Calculated properties

According to r2SCAN+rVV10, YSi₃ (P6̄m2) has a volume of 19.9 Å³/atom.
At the r2SCAN+U+rVV10 level, Co₃Mn₄O₁₄ (C2) shows a largest atomic moment of 2.67 μB, a magnetisation of 0.00 T and a lead of parallel spins over the best other order of -2 meV per magnetic atom.
At the r2SCAN level, ZnInAsTe (Pmn2₁) shows an electronic permittivity by r2SCAN of 9.91.
According to the study of a defect (r2SCAN+rVV10, against HSE06's band edges, with one trapped carrier's self-interaction removed), As on the Se site (As_{Se}) in NaInSe₂ (R3̄m) has a defect's formation energy in mid-gap, under the growth that favours it of 1.17 eV.